Co2Ag2CuNi (space group C2/m) by DFT-r2SCAN → energy of formation 0.26 eV per atom
CsZnBi (space group P4/nmm) by DFT-r2SCAN → density 6.259 g/cm³, mean distance to the nearest neighbour 3.187 Å, lattice constant a 4.919 Å, lattice constant c 8.932 Å, mean distance from the Cs site to its 9 nearest neighbours 3.895 Å
LaInCu2Te4 (space group P2/m) by DFT-r2SCAN → volume 29.8 Å³ per atom
Tl2Pd3Se4 (space group Fmmm), keeping the Tl2Ni3Se4 lattice by DFT (LDA) → density of states within about 0.2 eV of the Fermi level 0.220 states/eV per atom
N (space group C2/m), at 1 GPa by HSE06+D3 → volume 18.3 Å³ per atom
HgHfN2 (space group P3m1) by vdW-DF-C09 → mean electron mass 0.12 electron masses
RbSrCl3 (space group R-3) by PET-OMat-S (machine-learned potential) → energy of formation -2.45 eV per atom
Ta5Al (space group Cmmm), +2.25% uniaxial deformation along [010] by DFT-PBEsol → volume 17.4 Å³ per atom
BaAg2MnTe4 (space group I222) by MS1 (remark: doubtful: it includes the strain energy of another functional's geometry) → energy of formation -0.52 eV per atom
SiAs2O7 (space group P63/m) by DFT-r2SCAN → density 3.738 g/cm³, mean distance to the nearest neighbour 1.691 Å, lattice constant a 4.851 Å, lattice constant c 12.64 Å, mean distance from the As site to its 4 nearest neighbours 1.686 Å
Fe2P2N3Br3 (space group P1) by rVV10 → volume 20.5 Å³ per atom
Co4Pt5Zn (space group P4/mmm) by PET-OMat-S (machine-learned potential) → volume 13.7 Å³ per atom